Computed values

* FeScSi, (100)-oriented film, about 10 Å thick (on the ordered crystal's own axes), with Ni for the outermost Fe: SOGGA vacuum work function 4.12 eV
* hexagonal V$_{6}$HfP$_{4}$ (P$\bar{6}$m2), neutral missing phosphorus atom (9-fold site), 33-atom cell: HSE12s density of states within about 0.4 eV of the Fermi energy 0.465 states/eV per atom
* trigonal Co$_{3}$RhRu$_{2}$(11$\bar{2}$0) surface (P3m1), 3.9 Å film: DFT-PBEsol average distance from each atom to its closest neighbor 2.362 angstrom, extent of the slab's atomic coordinates along the surface normal 2.561 angstrom, closest atom–atom distance 2.254 angstrom
* cubic Fe$_{3}$Ta (Pm$\bar{3}$m): DFT-PBEsol net magnetic moment μ 0.72 Bohr magnetons per atom
* TiNb2C (P63/mmc), (10-10) surface, 13.3 Å film: r2SCAN+SOC density of states within about 0.2 eV of the Fermi energy 1.042 states/eV per atom
* orthorhombic PbK$_{2}$O$_{3}$ (Cmc2$_{1}$), phosphorus substitutional on oxygen (next to 2 Pb), 1 in 18: DFT-HSE06 computed widest band gap in the vicinity of the Fermi level 1.518 eV, computed electronic gap between occupied and empty levels 1.518 eV, total spin magnetic moment of the cell 1 Bohr magnetons, largest local magnetic moment (spin contribution) 0.595 Bohr magnetons
* CuCo2As2O8 (P-1), (001) surface, 12.4 Å film: DFT-HSE06 largest local magnetic moment (spin contribution) 2.684 Bohr magnetons
* NaCl-type MgTe: HISS strong-absorption onset (α = 10 μm⁻¹) 3.380 eV, reflectivity R(λ = 589 nm) 23.88 %, index of refraction n for 589 nm light 2.912, k at 589 nm 0.000, index of refraction n for 193 nm light 2.215, k at 193 nm 2.679